With DFT (r2SCAN), we obtain for FeNi2 (Cmcm) a width of hyperbolic range of 0.00 eV and a mean interband ε2 from 800 to 2500 nm of 27.

Calculations on In3GaBi2 (Pmc21, no. 26) with r²SCAN+rVV10 yield a width of hyperbolic range of 0.00 eV and a mean interband ε2 from 800 to 2500 nm of 82.

With DFT (r2SCAN), we obtain for CaRuN3 (P2/m) a width of hyperbolic range of 0.00 eV and a mean interband ε2 from 800 to 2500 nm of 34.

Calculations on Mg2Au (P-62m, no. 189) with DFT (r2SCAN) yield a width of hyperbolic range of 0.00 eV and a mean interband ε2 from 800 to 2500 nm of 51.

With DFT (r2SCAN), we obtain for Sc4Zr5 (I4/mmm) a width of hyperbolic range of 0.00 eV and a mean interband ε2 from 800 to 2500 nm of 43.

Calculations on Mg5Sn2Ge2 (Cmce, no. 64) with DFT (r2SCAN) yield a width of hyperbolic range of 0.38 eV and a mean interband ε2 from 800 to 2500 nm of 31.

Calculations on Mg2RhGa3 (P63/mmc, no. 194) with DFT (r2SCAN) yield a width of hyperbolic range of 0.00 eV and a mean interband ε2 from 800 to 2500 nm of 26.

Calculations on NdTe3 (Cmcm) with r²SCAN+rVV10 yield a width of hyperbolic range of 1.89 eV and a mean interband ε2 from 800 to 2500 nm of 16.